* monoclinic HfO2 [P21/c], Ir on Hf's site, charge 0, spin 1/2, about C1 symmetry, nucleus: O with 1 Ir at 2.09 Å and 3 Hf at 2.17 to 2.29 Å, 2.09 Å from the atom with the most spin: PBEsol on HSE06 geometries Fermi contact hyperfine coupling a_iso of ¹⁷O -10.6 MHz, uniaxial hyperfine constant b of the oxygen-17 nucleus (A∥ = a + 2b) -6.91 MHz, quadrupolar coupling constant χ of oxygen-17 -4.09 MHz, atomic spin population (Voronoi partitioning) 0.043 electrons
* zircon-type HfSiO4, pair made of phosphorus at the silicon position and titanium at the hafnium position, charge 0, spin 1/2, about C2v symmetry, nucleus: P with 4 O at 1.52 to 1.56 Å, part of the defect, 3.22 Å from the atom with the most spin: r²SCAN on HSE06 geometries (remark: the isotropic part lacks core polarization) isotropic ³¹P hyperfine coupling constant -0.52 MHz, ³¹P anisotropic hyperfine coupling constant b (A∥ = a + 2b) -1.10 MHz
* the reaction SiH3N(CH3)2* → N(CH3)2* + SiH3* on Si-terminated TaSi2(10-12) precovered with 7.9 CH3O per nm², 1.53 nm² cell: rev-vdW-DF2 (remark: this method missed its lab check on clean surfaces' barriers; the surface itself rearranges; the layer rearranges into a lower form than its reference; an adsorbed state may be short-lived; it may split as it lands; the layer has a lower arrangement that the search missed; counts from the reactant's rearranged layer; the top may be too high, as its layer is in a higher form than the reactant's; the search may have missed a lower arrangement of the layer; may include a further rebuilding of the surface; only an estimate, as no saddle converged) forward activation barrier from the adsorbed reactant 1.33 eV
* InGaZnO4 with an amorphous structure, O atom (bonded to 2 In, 1 Ga and 1 Zn; 3.24 Å from the defect) at an O vacancy holding one H (charge -1; as H on metal; the missing O was bonded to 1 In and 2 Ga; nearest metals Ga at 1.7 Å, Ga at 1.8 Å, In at 2.4 Å, Zn at 2.8 Å and Zn at 3.2 Å): LAK on r²SCAN geometries (remark: such values missed their lab check; a learned potential made the glass; metals trap two of the electrons, and in HSE06 such forms are almost never as stable as charge +1) C_Q (e²qQ/h) of ¹⁷O -1.65 MHz
* initially bare Nb(110), after adsorbing 9.8 I per nm², 0.92 nm² cell: r²SCAN+rVV10 (remark: a rebuilt layer, which a real surface needn't reach) no. of broken back bonds (whole cell) 5
* (CH3)3CNH2* → CH3C(CH2)(CH3)NH2* + H* on Ru(0001) precovered with 5.9 Cl/nm², surface cell area 1.02 nm²: r²SCAN+rVV10//rev-vdW-DF2 (remark: the same calculation in rev-vdW-DF2 missed its lab check on clean surfaces' barriers) forward activation barrier from the adsorbed reactant 0.93 eV, ΔE_a,app (covered − clean), with gas-phase reference states 0.52 eV
* 4H-SiC, tungsten at the carbon position, 4H polytype, off-site W_C(h) resembling W_i next to V_C, charge state +3, 1 unpaired electron: HSE06 (remark: from a small supercell, whose images affect the defect strongly) d(W–C) for the 3rd–4th closest C atoms among the neighbours of W and of its original site 2.37 angstrom, longitudinal spring constant between tungsten and its 3rd through 4th nearest carbon atoms among the neighbors of its relaxed and initial positions 4.0 eV/Å², tungsten–silicon separation for the 4th to 5th nearest Si atoms in the combined coordination environment of W and its original site 2.44 angstrom, W–Si bond-stretching force constant (4th to 5th closest Si atoms among the neighbours of W and of its original site) 10.0 eV/Å², interatomic distance between W and the 6th nearest of the silicon atoms neighboring it or its starting position 3.47 angstrom, stretching constant k(W–Si) for the 6th nearest Si among atoms neighboring W or its starting site -2.2 eV/Å²
* H3PO4 attack with Si–N bond breaking at the Si(NH2)2-NH site of a Si(NH2)2NH(SiH2NH)3 ring cluster representing silicon nitride in aqueous medium, 3 added explicit waters, c(etchant) = 1 mol/L, along the associative path: ωB97M-V/C-PCM//B3LYP-D4 (remark: this method missed its lab check) ΔG_PC relative to isolated reactants (T = 25 °C) -83.5 kJ mol⁻¹